DFT results

formula	symmetry	case	functional	remark	result
Ni2Si	Pnma	F migration by the interstitial mechanism	RPBE on rescaled r²SCAN geometries	not checked against measurements	migration barrier for diffusion along [010] (without zero-point energy) 0.26 eV; migration barrier for diffusion along [010] (with zero-point energy from r2SCAN) 0.25 eV
NiSi	Pnma	S migration by the interstitial mechanism, at rest S takes a site of Ni and pushes that atom out	PBEsol on rescaled r²SCAN geometries	not checked against measurements; the small cell strains the saddle, raising its energy; an unconverged hop may be higher; a lower path may have been missed	migration barrier for diffusion along [010] (without zero-point energy) 1.37 eV; migration barrier for diffusion along [010] (with zero-point energy from r2SCAN) 1.38 eV
Ir1 Si1	Pnma	oxygen hopping between interstitial positions	r2SCAN	not checked against measurements; one hop wasn't confirmed by a DFT saddle, so a barrier may be higher	migration barrier for diffusion along [010] (without zero-point energy) 0.33 eV; migration barrier for diffusion along [010] (with zero-point energy) 0.30 eV
Mo1 N1	Pnma	hydrogen hopping between interstitial positions	r²SCAN+rVV10 on rescaled r²SCAN geometries	not checked against measurements	migration barrier for diffusion along [010] (without zero-point energy) 0.60 eV; migration barrier for diffusion along [010] (with zero-point energy from r2SCAN) 0.61 eV
Si1 Ti1	Pnma	carbon hopping between interstitial positions	r²SCAN+rVV10 on rescaled r²SCAN geometries	not checked against measurements; reaching this path from the most stable site may cost more	migration barrier for diffusion along [010] (without zero-point energy) 1.52 eV; migration barrier for diffusion along [010] (with zero-point energy from r2SCAN) 1.50 eV